First-principles data

DFT-HSE06 predicts that Ag1 Cd1 Cu1 S4 Si1 in I-4, #82 has a calculated Eg (direct) of 2.12 eV and a calculated band gap including spin-orbit coupling of 2.09 eV. DFT-r2SCAN gives Ag4 Hf1 Sc1 in P4/mmm, #123 a ΔHf of -0.15 eV/atom.